| Compound | Symmetry | System | Functional | Remark | Result |
|---|---|---|---|---|---|
| initially bare Mo(100), after adsorbing 1.3 N per nm² | - | 0.79 nm² cell | RPBE//r2SCAN+rVV10 | r2SCAN+rVV10 missed its lab check on level shifts; r2SCAN+rVV10's magnetism here may be an artefact | electron work function 3.72 eV; ΔΦ relative to the unmodified surface -0.18 eV |
| Cu(100), with half a layer of Cl in fourfold hollows (c(2×2)) | - | 1.01 nm² cell | r2SCAN+rVV10 | - | workfunction 5.36 eV |
| hexagonal Ru | P63/mmc, #194 | freestanding [10-10]-oriented nanowire, 1.15 nm in diameter,, 36 atoms per unit cell | r2SCAN | this method missed its lab check on elements' work functions; magnetic here, unlike the bulk, perhaps spuriously | Φ 4.38 eV |
| pseudomorphic V on Ta(100) | - | 1 monolayer | r2SCAN+rVV10 | - | electron work function 3.48 eV; minimum interatomic distance between the first monolayer and substrate Ta 2.70 angstrom; net atomic charge from Bader analysis, per first-layer atom 0.10 e; surface-layer spin moment per atom, magnitude, from Hirshfeld analysis 2.10 μ_B; surface-layer d-band centre with respect to the Fermi level 1.02 eV |
| an adlayer of MoCp on Si-terminated hexagonal MoSi2(10-11) | - | 1.78 nm² cell | rev-vdW-DF2 | lies above a mixture of thinner and denser layers in rev-vdW-DF2 | work function at a coverage of 2.8 per nm² 3.79 eV; average net Bader charge on each adsorbate at 2.8 nm^-2 0.22 e |
| hexagonal TaN | P-6m2, #187 | freestanding (0001) thin film (t = 0.72 nm), 5 atomic layers thick, Ta-terminated top and bottom, top side covered with 6.7 ordered Cl adatoms per nm² | RPBE on rescaled r2SCAN geometries | this method missed its lab check on elements' work functions | electron work function W, mean of the top and bottom sides 4.49 eV |
| nickel adlayer on NiSi(111) with mixed Ni/Si termination | - | surface cell area 1.16 nm² | rev-vdW-DF2 | - | work function at a coverage of 7.8 per nm² 4.85 eV; average net Bader charge on each adsorbate at 7.8 nm^-2 -0.32 e |
| cubic CoSi2 | Fm-3m, #225 | freestanding [100]-oriented nanowire, 0.6 nm in diameter,, Co4Si8 per period, 12 atoms in total | RPBE on rescaled r2SCAN geometries | this method missed its lab check on elements' work functions; partly reconstructed from the ideal cut | Φ 4.28 eV |